Calculated properties

DFT (PBE) gives orthorhombic Sn₂SiHfO₈ (Pmmm) (remark: doubtful: it includes the strain energy of another functional's geometry) an excess enthalpy over a mechanical mixture of Pmmm Sn₃HfO₈ and Pmmm Si₃HfO₈ of 86.97 meV atom⁻¹. DFT (PBEsol) predicts that orthorhombic SnSi₂HfO₈ (Pmmm) (remark: doubtful) has an excess enthalpy over a mechanical mixture of Pmmm Sn₃HfO₈ and Pmmm Si₃HfO₈ of 11.56 meV atom⁻¹.